Calculated properties

O-precovered Ru(0001) (0.25 ML, hcp sites, 2×2), surface Ru atom (bonded to 9 Ru, and to O of the adsorbate; 1.2 Å below the adsorbate-free surface's top heavy atom) beside intact adsorbed MeCHO, surface concentration Γ = 0.99 nm⁻² | PBEsol ΔSCF on r2SCAN+rVV10 geometries | BE(Ru 3d5/2) relative to the Fermi edge with single-line experimental calibration: 279.79 eV | ΔE_B(Ru 3d5/2) relative to the substrate line: -0.20 eV